Calculated properties

PBEsol, with HSE06's band energies run on TeS2 (space group C2, monoclinic), carriers: electrons finished: electron mobility along the highest-mobility axis (full matrix elements) = 22 cm² V⁻¹ s⁻¹, electron mobility weighted by the density-of-states effective mass to the power 3/2 = 21 cm² V⁻¹ s⁻¹, electron momentum scattering time = 10 fs, magnitude of the Seebeck coefficient at an electron concentration of 10¹⁸ cm⁻³ in that model = 480 μV K⁻¹, electron density-of-states effective mass (HSE06) = 1.07 m_e